Calculated properties

At the r²SCAN level, orthorhombic TiMnAs [Pnma] shows a spin polarisation of the current of -40 %, a lowest plasma frequency of any direction of 1.68 eV, a highest plasma frequency of any direction of 1.95 eV, a resistivity times mean free path of 41.8 10⁻¹⁶ Ω m², a resistivity times mean free path, along the best axis of 36.2 10⁻¹⁶ Ω m² and a resistivity times mean free path, along the worst axis of 51.0 10⁻¹⁶ Ω m².

According to r²SCAN, hexagonal AuScO2 [P63/mmc] has a density of 8.24 g/cm³, an energy above competing phases of 17 meV/atom and a cohesive energy of 5.71 eV/atom.